We ran r2SCAN on alpha-AgCuPO₄ and found that its electron effective mass me* along the b direction is 14 m_0 and its effective mass of electrons at an angle of 17° to the crystallographic c axis is 40 m_0.
When rhombohedral LaMgCu₂ [No. 166] is calculated with r2SCAN, the E_f is -0.15 eV/atom.